Computed values

We ran PBE+D3(BJ) on a sheet of Sb2S3 in C2/m (3 layers) and found that its nearest-neighbor distance averaged over all atoms is 2.511 Å, its out-of-plane distance between the outermost atoms is 24.56 Å and its mean interlayer spacing ⟨d⟩ is 8.978 Å.
When the (010) TiWGa6 surface in C2/m (film 9.5 angstroms in thickness) is calculated with DFT (PBE), the nearest-neighbor distance averaged over all atoms is 2.661 Å, the vertical distance between the film's topmost and bottommost nuclei is 7.952 Å and the smallest interatomic separation is 2.549 Å.
When an ultrathin sheet of MoTe2 in P21/m (2-layer) is calculated with PBE+D3(BJ), the nearest-neighbor distance averaged over all atoms is 2.732 Å, the out-of-plane distance between the outermost atoms is 10.79 Å and the mean interlayer spacing ⟨d⟩ is 6.675 Å.
We ran DFT (PBEsol) on the (100) D022 NbPd3 surface in I4/mmm (film 7.8 angstroms in thickness) and found that its nearest-neighbor distance averaged over all atoms is 2.649 Å, its vertical distance between the film's topmost and bottommost nuclei is 5.844 Å and its smallest interatomic separation is 2.631 Å.